We ran r²SCAN on HoCr2Al20 (space group Fd-3m) and found that its formation energy is -0.14 eV/atom.

We ran r²SCAN on orthorhombic Sc6CoRh2 (space group Fmmm) and found that its nearest neighbours (Sc–Co) is 2.75 Å and its nearest neighbours (Sc–Rh) is 2.76 Å.

We ran r2SCAN+rVV10 on RbErP2Se7 (space group C2) (remark: 4f levels left out) and found that its energy above hull is 7 meV/atom and its density is 4.36 g/cm³.

When orthorhombic TbCrB4 (space group Pbam) is calculated with r²SCAN, the mean Bader charge (Tb) is 1.64 e, the mean Bader charge (Cr) is 0.90 e and the mean Bader charge (B) is -0.64 e.

When orthorhombic NiPdPt (space group Cmcm) is calculated with r²SCAN, the mean Bader basin volume (Ni) is 10.0 Å³, the mean Bader basin volume (Pd) is 14.6 Å³ and the mean Bader basin volume (Pt) is 17.0 Å³.

When orthorhombic Mo2OsB2 (space group Pnnm) is calculated with r²SCAN, the bulk modulus is 339 GPa.

When monoclinic AgTcBr5 (space group C2/c) is calculated with HSE06, the theoretical least direct gap is 1.48 eV.

When tetragonal IrPd3Pt12 (space group P4/mmm) is calculated with r²SCAN, the resistivity times mean free path along worst axis is 8.77 ×10⁻¹⁶ Ω m².